DFT results

We ran DFT (LDA) on C substituting for N (site 2 of 8) in InAl7N8 [Pm] (1 in 16) (remark: doubtful: it includes the strain energy of another functional's geometry) and found that its substitutional energy is 5.27 eV.
We ran MS0 on Fe₄As₄SbP₃ [Cm] and found that its alloy formation enthalpy from the P2/m parent compounds FeAsP and FeAsSb is -2.863 meV per atom.
When Ni4AgIn [F-43m] is calculated with HISS (remark: not the ground state; doubtful), the electronic DOS in a window of about ±0.4 eV centered on the Fermi energy is 0.561 states/eV per atom.
When V substituting for Al (site 2 of 2) in D022 TiAl3 [I4/mmm] (1 in 27) is calculated with optPBE-vdW, the electronic DOS in a window of about ±0.4 eV centered on the Fermi energy is 0.527 states/eV per atom.
We ran DFT-r2SCAN on the (110) facet of RhPdZnAl [P4mm] (10.7 Å film) and found that its E_surf is 1.66 J m-2.
When Mg5Sn2 [C2/c] is calculated with SCAN+rVV10, the electronic DOS in a window of about ±0.4 eV centered on the Fermi energy is 0.368 states/eV per atom.
When substitutional Fe on the S site (FeS) in SO₃ (sulfuric anhydride) [P2₁/c] (1 in 8) is calculated with r2SCAN+rVV10, the cell length a is 6.099 Å, the unit-cell parameter b is 4.078 Å, the unit cell dimension c is 8.792 Å, the ⟨d⟩ from the doped site to its 2 NNs is 1.561 Å and the ΔV/V (per-atom volumes) is 1.116 %.
We ran DFT-HSE06 on a neutral vacant Lu site (VLu) in LuAl₃C₃ [P6₃/mmc] (56-atom cell) and found that its calculated widest DOS gap near the Fermi level E_F is 0.842 eV and its calculated electronic gap between occupied and empty levels is 0.000 eV.
When Ga₆Al₂P₅Sb₃ [R3m] is calculated with DFT-PBEsol, the Hill-averaged shear modulus G_H is 39.01 GPa, the polycrystalline Young's modulus (Hill) is 98.05 GPa, the c11 is 122.9 GPa, the c12 is 39.80 GPa and the c13 is 34.20 GPa.
When tetragonal silicon(IV) sulfide is calculated with CAM-B3LYP, the calculated widest DOS gap near the Fermi level E_F is 7.305 eV and the calculated electronic gap between occupied and empty levels is 7.305 eV.
We ran DFT-r2SCAN on Ba₈Cu₃Au₃Zn₂ [Fmm2] and found that its average volume per atom is 34.0 Å³/atom.
When GdCuGe [P6₃/mmc] is calculated with PET-OMat-S (machine-learned potential), the average volume per atom is 19.7 Å³/atom.
When Co₂AlGe₂ [P3̄m1] is calculated with DFT-r2SCAN, the ΔH_f is -0.21 eV atom⁻¹.
We ran r2SCAN-L on L12 Mg₃In and found that its average volume per atom is 21.9 Å³/atom.
When a (100) film of TaVMo (about 8 Å thick (on the ordered crystal's own axes), with Nb for the outermost V) is calculated with rMS-RPBEl, the E_vac − E_F is 3.81 eV.
We ran DFT-HSE06 on the (10-10) surface of SrCa2Te3 [P-3m1] (11.8 Å film) and found that its electron affinity χ is 2.85 eV.